First-principles data

Q: What does PET-MAD-S 1.6 (machine-learned potential) give for LiCuAl2Te4 (space group I-4)?
A: The formation energy is -0.7 eV atom⁻¹.